DFT results

r2SCAN+SOC run on W3Ru3Pt2 [Pmmm], neutral Pt-on-W antisite (next to 4 Pt, 4 Ru and 4 W), 32-atom cell, from the pure elements (remark: doubtful: it includes the strain energy of another functional's geometry) finished: ΔE_f = -0.16 eV
DFT-PBEsol run on Ru₃CoRh₂Al₆ [Cmmm, no. 65], neutral aluminum monovacancy (VAl) (14-fold site), 36-atom cell, chemical potentials of the pure elements finished: ΔE_f = 4.29 eV
DFT (LDA) run on CaCuAs [P-6m2, no. 187], neutral arsenic monovacancy (VAs), 24-atom cell, chemical potentials of the pure elements (remark: doubtful: it includes the strain energy of another functional's geometry) finished: ΔE_f = 3.55 eV
DFT-PBEsol run on ordered In₀.₆Ga₀.₄N [R3m, no. 160], neutral indium monovacancy (VIn) (site 1 of 3), 30-atom cell, chemical potentials of the pure elements finished: ΔE_f = 6.21 eV
DFT (LDA) run on Al5Ge [Cmmm], neutral B interstitial, 36-atom cell, Ge-rich (remark: doubtful: it includes the strain energy of another functional's geometry) finished: ΔE_f = 0.85 eV
DFT (LDA) run on Cd3Hg3Zn2Se8 [Cmm2], neutral Hg vacancy (site 1 of 2), 32-atom cell, from the pure elements (remark: doubtful: it includes the strain energy of another functional's geometry) finished: ΔE_f = 2.54 eV
DFT-r2SCAN run on Cd2SeTe [P-4m2], neutral Te interstitial, 32-atom cell, from the pure elements finished: ΔE_f = 1.62 eV
r2SCAN+rVV10 run on Ga₃Al₂PAs₄ [P1, no. 1], neutral arsenic monovacancy (VAs) (site 1 of 4), 30-atom cell, chemical potentials of the pure elements (remark: doubtful: it includes the strain energy of another functional's geometry) finished: ΔE_f = 4.30 eV
DFT-HSE06 run on Cs₂BaSn₂Te₄ [C2/m, no. 12], neutral cesium monovacancy (VCs), 27-atom cell, chemical potentials of the pure elements (remark: doubtful: it includes the strain energy of another functional's geometry) finished: ΔE_f = 2.56 eV
DFT-PBEsol run on Sr₄ZnIn [P4/mmm, no. 123], neutral strontium monovacancy (VSr) (4-fold site), 24-atom cell, chemical potentials of the pure elements (remark: doubtful: a label or description may not fit the structure that was computed) finished: ΔE_f = 1.50 eV
DFT (LDA) run on Nb₆Mo₅Rh [C2/m, no. 12], neutral molybdenum monovacancy (VMo) (site 3 of 3), 24-atom cell, chemical potentials of the pure elements (remark: doubtful: it includes the strain energy of another functional's geometry) finished: ΔE_f = 3.01 eV
r2SCAN+rVV10 run on NaCaLaF6 [P3], neutral F vacancy (next to 2 Ca, 8 F, 1 La and 1 Na), 27-atom cell, from the pure elements finished: ΔE_f = 6.94 eV